DFT results

missing O atom near the interface of amorphous Al₂O₃ with amorphous SiO₂, 5.2 Å deep in the a-Al₂O₃ layer measured from interface 1, bonded to 4 Al; HISS (remark: one site in one model; a metastable level in HSE06; a nearby site is lower; a lower state of another sort isn't counted; includes a wider rearrangement of the stack; not converged with the cell's size; a lower structure may be missing; the same calculation in HSE06 missed its lab check); defect level (+2/+1) above E_V of a-Al₂O₃ 5.47 eV